lanthanum gallium oxide La2Ga4O9 (space group Pbam) | r2SCAN meta-GGA | hole mass (along a) 6.5 m_e | hole mass (along b) 26 m_e
F2HK3 (space group Immm) | r2SCAN meta-GGA | hole mass (along b) 1.4 m_e | hole mass (along a) 2.4 m_e
magnesium chromium oxide MgCrO3 (space group Pnma) | r²SCAN+U | hole mass (along b) 2.5 m_e | hole mass (along a) 3.9 m_e | hole mass (along c) 3.9 m_e
C6H8CdN10O2 (space group Fdd2) | r²SCAN+rVV10 | hole mass (along a) 14 m_e | hole mass (along b) 24 m_e | hole mass (along c) 32 m_e